[RPBE on rescaled rev-vdW-DF2 geometries] substitutional W at a top-layer Si site of the Si-terminated C54-TiSi₂(111) surface, lattice constants ordered a < b < c (remark: the same calculation in rev-vdW-DF2 missed its lab check on pure metals; the clean surface is partly reconstructed): substitution energy of W for Si relative to bulk W and bulk Si = 2.50 eV, impurity segregation energy, E(this site) − E(same site type 4.4 Å deep) = 0.61 eV
[r2SCAN+rVV10] a 3-layer stack of WSi2N4 in AbBcBbA BcCaCcB CbBaBbC stacking, sites lettered from the bottom, anions in capitals (remark: not checked against measurements): VB edge position at Γ relative to E_vac on the upper side = -5.073 eV, layer-projected weight of the valence band maximum (VBM) on layer 1 from the bottom = 88 %, layer-projected weight of the valence band maximum (VBM) on layer 2 from the bottom = 12 %, layer-projected weight of the valence band maximum (VBM) on layer 3 from the bottom = 1 %, conduction band edge at K with respect to the vacuum level above the slab = -2.961 eV, layer-projected weight of the conduction band minimum (CBM) on layer 1 from the bottom = 0.00 %
[transition-state theory on optB88-vdW//r2SCAN+rVV10] amorphous HfO2 with 6.7 OH per nm², reaction OH* + FC6H4NH2 → C6H5FN* + H2O, 1.19 nm² cell, gas at 10 Pa (remark: not checked against measurements; one patch of a glass that a learned potential made): Arrhenius activation energy of the gaseous product's desorption step, 250 °C = 0.85 eV, 250 °C desorption rate constant of the gaseous product, as log10(k/s⁻¹) = 8.7
[DD-RSH-CAM] ζ-Nb₂O₅, Mo interstitial defect (Moᵢ) (remark: a lower state may be missing; the guest may have taken a host atom's site; an unsure finite-size correction; this method missed its lab check on levels): E_ZPL (electron capture, initial charge +6) = 2.77 eV, structural relaxation energy after a defect of charge +6 captures an electron = 1.30 eV, PL band maximum ħω_max for radiative capture of a CBM electron in charge state +6 = 1.48 eV, 300 K emission peak width (FWHM) for capture of a CBM electron by the +6 charge state = 0.79 eV
[r2SCAN-D4//PBE0-D3(BJ)] gas-phase reaction CoCp(vtms)(CO) → CoCp(vtms) + CO, vtms: vinyltrimethylsilane (remark: this method missed its lab check; the functionals disagree widely): bond dissociation enthalpy at 298 K = 166.0 kJ/mol
[CCSD(T)//PBE0-D3(BJ)] gas-phase reaction Al(CH3)Cl2 → Al(CH3)Cl + Cl (remark: not checked against measurements): ΔH_rxn at 298 K = 493.6 kJ/mol
[ωB97M-V/SMD//B3LYP-D4] splitting of the silicon model compound SiHF₂-SiH₃ at the Si-Si bond by the HF₂⁻ anion in water, microsolvated by 3 extra waters, 1 mol/L etchant, associative route (remark: this method missed its lab check): gas-phase electronic term ΔE‡_gas of the Gibbs energy of activation at 25 °C = 132.8 kJ/mol, solvation contribution to the Gibbs free energy of activation (implicit solvent, 25 °C) = -75.8 kJ/mol, zero-point energy contribution to the Gibbs free energy of activation at 25 °C = 0.4 kJ/mol, thermal enthalpy component of the free energy barrier at 25 °C = -4.2 kJ/mol, activation entropy term −TΔS‡ at 25 °C = 9.0 kJ/mol
[HSE06 on r2SCAN geometries] amorphous InGaZnO₄ generated with a cooling rate of 270 K/ps, O atom (neighbours Ga at 1.89 Å (which has 4 O), Zn at 2.06 Å (4 O), In at 2.27 Å (4 O), In at 2.45 Å (5 O); 2.45 Å from the defect) at an O vacancy (charge +1; the missing O was bonded to 3 In and 1 Ga; nearest metals In at 1.5 Å, In at 2.1 Å, In at 2.4 Å, Ga at 2.8 Å and In at 3.6 Å) (remark: not checked against measurements; a learned potential made the glass; this form is never the stable one in HSE06): ¹⁷O a_iso = -59.5 MHz, smallest-magnitude ¹⁷O A-tensor principal component = -52.9 MHz, ¹⁷O HFC tensor principal value of intermediate magnitude = -53.1 MHz, principal ¹⁷O hyperfine coupling constant of largest magnitude = -72.6 MHz
[r2SCAN-D4//ωB97X-D3(BJ)] gas-phase ion-pair formation e⁻ + SiH3(OPh) → SiH2(OPh)⁺ + H⁻ + e⁻ (remark: not checked against measurements): minimum energy thermochemically required for the reaction at 0 K = 10.20 eV
[rev-vdW-DF2] sublimation 1/2 Zn2(S2CNEt2)4(s) → ZnC10H20N2S4(g), P21/c molecular crystal with 2 formula units in the primitive unit cell (remark: this method missed its lab check on differences between like compounds; probably too high, as the crystal has no thermal expansion or disorder): Δ_subS at 298 K and 1 bar = 258 J/(mol K)
[ωB97X-D3(BJ)] gaseous TeHCl⁺, doublet, cation of: chlorohydridotellurium: zero-point energy EZP = 0.208 eV
[r2SCAN] amorphous In-Ga oxide (In:Ga = 2:1), In atom (bonded to 5 O; 3.47 Å from the defect) at interstitial H (charge -1; as H on metal; nearest metals In at 1.8 Å, In at 2.2 Å, In at 2.5 Å, In at 3.0 Å and In at 3.2 Å) (remark: not checked against measurements; a learned potential made the glass; usually not the lowest form at this charge; includes a lasting rearrangement of the glass; without the cell's charged background, about 0.2 eV higher per unit of positive charge; with the core hole its sign may differ): initial-state ΔBE(In 1s) vs. the In mean in the defect-free film = 0.04 eV, initial-state contribution to the In 1s binding energy shift, referenced to the same atom with no defect present = 0.11 eV